DFT results

formula  space group  system  theory  result
W2CuAl5  P4/mmm  -  LDA  electronic density of states near the Fermi level (within about 0.2 eV) 0.117 states/eV per atom
cubic ZrNbAl$_4$  F$\bar{4}$3m, No. 216  +1% equibiaxial strain in (001)  LDA  electronic density of states near the Fermi level (within about 0.2 eV) 0.397 states/eV per atom
orthorhombic CuIr$_3$  Cmmm, No. 65  -1.2% uniaxial strain parallel to [100]  r2SCAN  electronic density of states near the Fermi level (within about 0.2 eV) 1.423 states/eV per atom; ⟨v$_F$⟩ 3.458 10⁵ m/s; elastic strain energy 2.196 meV/atom; uniaxial tensile stress (negative in compression) -4.405 GPa
rhombohedral V$_4$Cr  R$\bar{3}$m, No. 166  +1.5% shear, axes [11$\bar{2}$0] and [0001]  r2SCAN  electronic density of states near the Fermi level (within about 0.2 eV) 1.313 states/eV per atom; elastic strain energy 0.584 meV/atom; shear stress τ 1.016 GPa
tetragonal Cs$_2$MoCl$_4$Br$_2$  I4/mmm, No. 139  -  LDA  electronic density of states near the Fermi level (within about 0.2 eV) 0.623 states/eV per atom; spin polarization near the Fermi level 99.92 %; largest on-site spin moment 1.529 Bohr magnetons
ZrCu5Ga  P4/mmm  -  r2SCAN+SOC  electronic density of states near the Fermi level (within about 0.2 eV) 0.376 states/eV per atom
Sc2RuPd  P4/mmm  -  optB88-vdW  electronic density of states near the Fermi level (within about 0.2 eV) 0.331 states/eV per atom; ⟨v$_F$⟩ 4.746 10⁵ m/s
Zr4PdAg  Cmmm  -  r2SCAN  electronic density of states near the Fermi level (within about 0.2 eV) 0.490 states/eV per atom; isotropically averaged Drude plasma energy 3.664 eV; orientation-averaged ρλ product 20.70 10⁻¹⁶ Ω m²
trigonal Zr$_3$S$_4$Te$_2$  P3m1, No. 156  -  LAK  electronic density of states near the Fermi level (within about 0.2 eV) 0.191 states/eV per atom
Ta4WMoRu2  Amm2  -  AM05  electronic density of states near the Fermi level (within about 0.2 eV) 0.337 states/eV per atom
In3GaNAs3  Amm2  -  r2SCAN  electronic density of states near the Fermi level (within about 0.2 eV) 0.160 states/eV per atom
tetragonal SrAgLaIn  P4mm, No. 99  in the SrMgLaIn lattice  SCAN+rVV10  electronic density of states near the Fermi level (within about 0.2 eV) 0.726 states/eV per atom